Crystal & Space group & System & Functional & Result \\
\hline
orthorhombic GeS$_{2}$ & Ibam, No. 72 & at a temperature of 300 K & r2SCAN+rVV10 & median speed (heat carriers along the worst direction) 1.2 km/s; median lifetime (heat carriers along the worst direction) 6.2 ps \\
hexagonal UK$_{2}$F$_{6}$ & P-62m, No. 189 & at a temperature of 300 K & r2SCAN+U & median speed (heat carriers along the best direction) 2.4 km/s; median lifetime (heat carriers along the best direction) 2.3 ps \\
orthorhombic HoPS & Pnma, No. 62 & at a temperature of 600 K & r²SCAN & median speed (heat carriers along the best direction) 1.8 km/s; median lifetime (heat carriers along the best direction) 5.5 ps \\
triclinic BaFe$_{2}$P$_{2}$O$_{8}$ & P1, No. 1 & at a temperature of 300 K & r2SCAN+U & median speed (heat carriers along the best direction) 2.1 km/s; median lifetime (heat carriers along the best direction) 4.6 ps \\